trigonal Ti$_3$Nb$_3$Al$_2$C$_4$ (P$\bar{3}$m1) by PET-OMat-S (machine-learned potential) → bulk modulus 171 GPa
monoclinic Fe$_3$Ni$_2$ (C2/m), (100)-oriented surface, 11.3 Å thick film by DFT (LDA) (remark: doubtful: the cells may differ in a second way, such as a distortion that only some of them made, so their differences needn't come from the stated change) → work function 4.82 eV